First-principles data

At the PET-OMat-S (machine-learned potential) level, TaNb3Mo4 (P2/m) shows a VRH shear modulus G of 57.64 GPa, a Hill Young's modulus EH of 158.6 GPa, a Poisson's ratio (Hill) of 0.376, an isotropic aggregate VP of 5.297 km/s, a transverse elastic wave velocity in the polycrystal of 2.360 km/s and a Debye temperature from elastic wave velocities of 308.8 K.

According to GGA-PBEsol, Mn substituting for Ta in Ta2Ni9Al (P4/mmm) (1 in 8) (remark: doubtful) has a density of states N(E) averaged over approximately EF ± 0.4 eV of 0.510 states/eV per atom.

According to r²SCAN, the neutral carbon vacancy (V_C) in hexagonal Zr₃C₂Si (P6₃/mmc) (36-atom simulation cell) has a density of states N(E) averaged over approximately EF ± 0.4 eV of 0.341 states/eV per atom.

At the GGA-PBEsol level, a film, in (100) orientation, of VRh₈ (roughly 8 Å in thickness, a {110} face of the cubic parent, outermost rhodium substituted with cobalt) (remark: doubtful) shows a density of states N(E) averaged over approximately EF ± 0.2 eV of 1.501 states/eV per atom, a spin polarisation of the electronic states near the Fermi level of -32.56 % and a highest spin moment of any atom of 1.969 μB.

At the DFT-LDA level, a freestanding sheet of monoclinic SiSSe (P2₁/c) (1-layer) shows an E_vac − E_VBM of 6.17 eV.

At the GGA-PBEsol level, the (100) surface of BaMgSnAs2 (Cmc21) (9.1 Å film) shows an electron affinity χ of 2.75 eV.

According to PET-MAD-S 1.6 (machine-learned potential), Sn substituting for In in La6In2NO (Fm-3m) (1 in 8) has a ΔE_sub of -0.44 eV.

At the GGA-PBEsol level, the (010) surface of Ir2MnTe6 (C2/m) (4.0 Å film) shows a vacuum work function of 4.48 eV.

At the GGA-PBEsol level, monoclinic Sc₆Bi₃Te₂S (C2/m) shows an isotropic aggregate VP of 4.198 km/s, a transverse elastic wave velocity in the polycrystal of 2.337 km/s and a Debye temperature from elastic wave velocities of 269.0 K.

At the r²SCAN level, the (100) surface of LaPt2B2C (I4/mmm) (5.8 Å film) shows a density of states N(E) averaged over approximately EF ± 0.2 eV of 0.494 states/eV per atom.

At the r²SCAN+rVV10 level, a tetragonal NbPd₄(100) slab (I4/m) (t_film = 6.2 Å) shows a density of states N(E) averaged over approximately EF ± 0.2 eV of 0.837 states/eV per atom.

According to GGA-PBEsol, an orthorhombic K₂CuVSe₄(100) slab (Fddd) (t_film = 6.9 Å) (remark: doubtful) has a surface energy γ of 0.84 J/m^2.

According to mTASK, Be2Zn2TeS3 (Cm) (remark: doubtful) has a mh* (harmonic average over directions) of 0.377 m₀.

At the HSE level, NiRh3Ag2Cu6 (I4mm) (remark: doubtful: it includes the strain energy of another functional's geometry) shows a ΔHf of 0.07 eV/atom.

According to BEEF-vdW, a hexagonal Ti₅Co(101̄0) slab (P6₃/mmc) (t_film = 9.4 Å) (remark: doubtful: it includes the strain energy of another functional's geometry) has a surface energy γ of 1.84 J/m^2.

According to r²SCAN-L, tetragonal CaPdCuGa₂ (I4̄m2) (remark: doubtful: it includes the strain energy of another functional's geometry) has a ΔHf of -0.50 eV/atom.